DFT results

Mn2CoGe (F-43m), Si substituting for Ge, 1 in 8
functional: r2SCAN meta-GGA
remark: doubtful: the run may have ended in a false, metastable or unconverged electronic or spin state
lattice constant a: 5.935 Å
mean distance from the doped site to its 8 nearest neighbours: 2.534 Å
change in volume per atom: -0.717 %

Ag₂RbKO₄ (Amm2, #38)
functional: AM05
mean electron effective mass: 1.39 m_e

FrAgSnCl6 (P312)
functional: HSE06 hybrid DFT
density: 3.365 g/cm³
mean distance to the nearest neighbour: 2.615 Å
lattice constant a: 6.952 Å
lattice constant c: 7.809 Å
mean distance from Cl to its nearest neighbour: 2.451 Å

TiRh5As (P4/mmm), Pd substituting for Rh (11-fold site), 1 in 20
functional: r2SCAN meta-GGA
remark: doubtful: the average over energy may be far from the value at the Fermi level itself, and can even change the other way
density of states within about 0.4 eV of the Fermi level: 0.721 states/eV per atom

In₃Rh₄Mg (I4/mmm, #139), Tl_In defect (site 1 of 2), 8.33% Tl
functional: r2SCAN meta-GGA
lattice constant a: 4.497 Å
lattice constant c: 12.72 Å
mean distance from the doped site to its 8 nearest neighbours: 2.776 Å
change in volume per atom: 0.456 %

Sn₂Ti₂TaSe₁₀ (P3m1, #156), P_Se defect (site 9 of 10), 1 in 30
functional: HSE03
density of states within about 0.4 eV of the Fermi level: 0.257 states/eV per atom

MgCd2Hg2Te5 (R3m), (11-20) surface, 6.9 Å film
functional: DFT-LDA
remark: doubtful: it includes the strain energy of another functional's geometry
surface energy: 0.41 J/m2

Sr2Pd2Ga (Immm), (100) surface, 6.5 Å film
functional: DFT (PBEsol)
density of states within about 0.2 eV of the Fermi level: 0.630 states/eV per atom